{"formula": "Sc₃Zn₉Al₂", "sg": "C2/m", "case": "neutral Va_{Zn} center (5-fold site), 28-atom supercell, referenced to the pure elements", "xc": "PET-OMAD-S (machine-learned potential)", "formation energy [eV]": 1.15}
{"formula": "TaWMoP3", "sg": "R3", "xc": "DFT-r2SCAN", "lattice constant a [Å]": 5.653, "lattice constant c [Å]": 9.674}